Calculated properties

Q: What does TASK give for B on Si's site near the interface of pseudomorphic Si0.75Ge0.25 on Si(001) (Si side of interface 1, d = 0.7 Å) (remark: one site in one model; shallow levels aren't counted)?
A: The stable charge state across the Si₀.₇₅Ge₀.₂₅ band gap is -1 e.

Task: estimate the r2SCAN result for a regular Si-Si bond with added H and OH near the interface of SiO2 on Si0.75Ge0.25(001) strained to Si (at a depth of 1.6 Å in the Si₀.₇₅Ge₀.₂₅ from interface 1) (remark: one site in one model; shallow levels aren't counted; a lower structure may be missing; its depth differs with its charge).
Answer: stable charge state across the Si₀.₇₅Ge₀.₂₅ band gap 0.00 e

Q: What does HISS give for an O vacancy with added S near the interface of HfO2/SiO2 on Si0.75Ge0.25(001) strained to Si (at a depth of 0.1 Å in a-SiO₂ from interface 1, its boundary with the upper Si₀.₇₅Ge₀.₂₅(001) surface) (remark: one site in one model; shallow levels aren't counted)?
A: The stable charge state across the Si₀.₇₅Ge₀.₂₅ band gap is 0.00 e.